Computed values

At the r2SCAN+rVV10 with HSE06 band edges level, defect chalcopyrite ZnIn2Te4(100) on chalcopyrite CuInTe2(001) shows a VBO (ZnIn2Te4 − CuInTe2) of -0.395 eV and a CBO (ZnIn2Te4 − CuInTe2) of 0.220 eV.